First-principles data

With HSE, we obtain for triclinic MgCO$_3$·5H$_2$O (space group P$\bar{1}$) a calculated energy gap of 6.62 eV. With r²SCAN, we obtain for rhombohedral Ti$_7$Ru$_{10}$Si$_3$ (space group R$\bar{3}$m) (ISPIN = 1) a theoretical density of 8.65 g/cm^3, an E$_{coh}$ of 6.39 eV per atom and a density of states at the Fermi level of 0.135 per eV per atom.